r2SCAN run on Ga vacancy near the interface of Si3N4 on polar Al0.25Ga0.75N, in Al0.25Ga0.75N, 3.2 Å from the metal-polar Al0.25Ga0.75N(0001)/Si3N4 interface (no. 1) (remark: one site in one model; a metastable level in HSE06; the defect moves or rebonds away from this site; includes a wider rearrangement of the stack; the same calculation in HSE06 missed its lab check) finished: (+3/+2) charge transition level above the VBM of Al0.25Ga0.75N = 0.51 eV
HISS run on Se_N substitutional at a three-Ga-backed N dangling-bond site near a SiO2/polar-face Al0.25Ga0.75N interface, SiO2/Al0.25Ga0.75N interface 2, nitrogen-polar (000-1) orientation of the Al0.25Ga0.75N, 1.1 Å into the Al0.25Ga0.75N (remark: one site in one model; a metastable level in HSE06; the defect moves or rebonds away from this site; the same calculation in HSE06 missed its lab check) finished: (+2/+1) charge transition level above the VBM of Al0.25Ga0.75N = 1.90 eV, (+1/0) charge transition level above the VBM of Al0.25Ga0.75N = 1.40 eV
r2SCAN run on N on O's site near the interface of Al2O3 on Al0.25Ga0.75N(0001), 1.0 Å into the amorphous Al2O3 from interface 1, the Ga face, (0001), of Al0.25Ga0.75N against Al2O3, at a site bonded to 2 Al + 1 Ga (remark: one site in one model; a metastable level in HSE06; the glass itself may hold the carrier; includes a wider rearrangement of the stack; not converged with the cell's size; the same calculation in HSE06 missed its lab check) finished: (+2/+1) charge transition level above the VBM of Al0.25Ga0.75N = 0.91 eV